Calculations on a surface Si atom (bonded to 3 Si, and to Hf of the adsorbate; level with the adsorbate-free surface's top heavy atom) beside the adsorbed product of the step Si-H* + HfBr4 → Si-HfBr3* + HBr on hydrogen-passivated Si(100)-2×1 surface with a single H on every dimer atom (coverage 0.85 × 10¹⁴ cm⁻²) with HSE06 ΔSCF on r²SCAN+rVV10 geometries (remark: its lab check passed, but had no case like this; the product may have lower forms) yield a Si 2p3/2 core-level binding energy (CLBE, from the surface's pre-adsorption vacuum level, aligned to one measured peak) of 103.73 eV and a Si 2p3/2 binding energy shift relative to the substrate peak of -0.18 eV.

With r2SCAN, we obtain for H interstitial in an amorphous In-Zn mixed oxide (In:Zn = 1:2 by moles of metal) (remark: a learned potential made the glass; not checked against measurements) a σ over sites of the lowest single-hop barrier, proton hopping to another O, charge +1 of 0.25 eV.

Calculations on a substitutional Mn impurity at the Ga site (MnGa) in IGZO (space group No. 10) (ordered-cation model, N↑ − N↓ equivalent to 2 μB at q = +2 and 3 μB at q = +1) with r²SCAN + one-dimensional multiphonon theory with HSE06 coupling (remark: one charge would lose its carrier to a band; other routes probably dominate; such values missed their lab check badly, and real capture can be far faster) yield an electron trapping cross-section at 300 K, direct multiphonon mechanism, trap charge +2 before capture of 6.5e-20 cm².

With r2SCAN, we obtain for the C-doped Σ13 (510)[001] symmetric tilt GB in fcc Cu (interstitial occupancy, solute areal density of 3.07×10¹⁴ cm⁻²) a shortest C–Cu interatomic distance of 1.84 Å, a Bader partial charge on the C solute of -1.08 e and an additional expansion perpendicular to the boundary plane vs. the clean boundary of 0.09 Å.

With HSE06 on r²SCAN geometries, we obtain for an O atom (bonded to 1 In, 2 Ga and 1 Zn; 3.72 Å from the defect) at interstitial H (charge -1; as H on metal; nearest metals Ga at 1.5 Å, Ga at 1.9 Å, Ga at 3.1 Å, Ga at 3.6 Å and In at 3.8 Å) in amorphous oxide with a metal composition of In:Ga:Zn = 2:3:1 (remark: such values missed their lab check; a learned potential made the glass; usually not the lowest form at this charge; includes a lasting rearrangement of the glass) a NQCC C_Q for ¹⁷O of 3.41 MHz.

With r2SCAN, we obtain for F_O in amorphous In-Ga-Zn-O (In:Ga:Zn = 2:1:1) (charge -1, as a fluoride ion, with two electrons trapped near it, with F bonded to In at 2.11 Å, In at 2.31 Å, In at 2.50 Å) (remark: a learned potential made the glass; in a larger cell the conduction band may take its electrons; the ion has left its site, so it's more like an interstitial near a neutral vacancy) a highest harmonic wavenumber of the defect with the host atoms frozen of 379 cm⁻¹ and a Bader charge q_Bader of that F of -0.80 e.

Calculations on a C atom (bonded to 2 H, and to O of the surface) of intact adsorbed CH2 on surface-hydroxylated (0001) α-Al₂O₃ (areal density of bridging OH = 15.3 nm⁻²) (coverage 0.73 × 10¹⁴ cm⁻²) with HSE06 ΔSCF on r²SCAN+rVV10 geometries (remark: at best metastable, as a reacted form is lower) yield a C 1s core-level binding energy (CLBE, from the surface's pre-adsorption vacuum level, aligned to one measured peak) of 288.51 eV.

With CCSD(T)//ωB97X-D3(BJ), we obtain for the vapor-phase elimination of atomic F from NbOF₂ to give NbOF (remark: not checked against measurements; some of this molecule's thresholds have a large triples correction) a dissociation energy at 0 K of 6.43 eV.